r2SCAN+rVV10 run on Bi3TaO7 (space group P-1, triclinic) finished: energy of formation = -1.90 eV/atom
r²SCAN run on Ba3In2O5Te (space group Pmma, orthorhombic), without spin polarization finished: energy of formation = -2.30 eV/atom
r²SCAN run on BaCaMg (space group I4mm, tetragonal) finished: energy of formation = -0.03 eV/atom
r2SCAN+rVV10 run on Zn3Al2Se6 (space group R3) finished: energy of formation = -0.90 eV/atom